Simulation summary

Task: estimate the RPBE+D3 result for a sheet of 1T-SnSSe (2-layer).
Answer: calculated smallest valence-to-conduction band gap at the same k-point 1.258 eV